| Compound | Space group | Case | Theory | Result |
|---|---|---|---|---|
| LaTa7O19 | No. 188 | - | DFT-r2SCAN | net spin moment 0.00 μB/atom |
| PtHgZn | I4mm | - | r2SCAN+rVV10, from the Fermi surface | ⟨ħω_p⟩ 6.82 eV |
| CuAuGa2Te4 | Pc | - | DFT-HSE06 | theoretical band-gap energy 0.92 eV |
| V2NS | No. 194 | - | DFT-r2SCAN | average volume per atom 11.7 Å^3/atom |
| Pd2PtHgIn2 | No. 26 | - | DFT-r2SCAN | net spin moment 0.00 μB/atom |
| CaMn2O3 | P-3m1 | - | r2SCAN+U, quasi-harmonic to first order | αV/3 (300 K, r2SCAN+U) 12.6 ×10⁻⁶ K⁻¹; average linear CTE (300–1000 K, r2SCAN+U) 13.9 ×10⁻⁶ K⁻¹; Grüneisen γ (r²SCAN+U, 300 K) 1.78; (∂p/∂T)_V (300 K, r2SCAN+U) 5.28 MPa/K |
| Ga2SnSe3 | P3m1 | - | DFT-r2SCAN | net spin moment 0.00 μB/atom |
| tetragonal scheelite BiVO4 | - | - | r2SCAN+rVV10 | net spin moment 0.00 μB/atom |
| (0 0 1)-oriented Mg2Cu6Si3 surface | No. 72 | - | DFT-r2SCAN | surface formation energy 0.69 J m-2 |
| half-Heusler LuPdSb | F-43m | temperature: 300, bands: hse06, carriers: holes, doping: 19 | strained cells' stresses (r2SCAN) | longitudinal modulus used as AMSET input 168 GPa |
| KNaLiAs | No. 160 | - | DFT-r2SCAN | crystallographic density Dx 2.30 g/cm3; signed distance to the hull of all other phases (positive above) 55 meV per atom; cohesive energy (E_coh) 2.16 eV atom⁻¹ |
| CaYHf2N4 | No. 10 | - | DFT-r2SCAN | formation energy -1.93 eV atom⁻¹ |
| TlNbI6 | No. 146 | - | r2SCAN+rVV10 | formation energy -0.56 eV atom⁻¹ |
| Ca5Co2Sc2O12 | No. 5 | - | r2SCAN+U | B0 116 GPa |
| (1 0 0)-oriented AlBO3 surface | No. 15 | - | DFT-r2SCAN | valence band maximum below the vacuum level 7.20 eV |
| LiCo2 | Fd-3m | - | phonons alone in PBEsol, with the spins held in order, at 300 K | intrinsic (phonon-limited) resistivity ρ at 300 K 16.47 uOhm cm; electron MFP for e-ph scattering ℓe-ph(300 K) 9.0 nm |